DFT results

Q: What does r2SCAN+rVV10 give for Ge(110)–H (one H per surface Ge) after uptake of 17.7 O per nm² (lateral cell area of 1.36 nm²) (remark: a rebuilt layer, which a real surface needn't reach; from a provisional projection)?
A: The mean ICOHP per O-Ge bond, added O with 3 Ge neighbors is -5.00 eV and the ICOBI_avg (O–Ge) for added O with 3 O–Ge bonds is 0.51.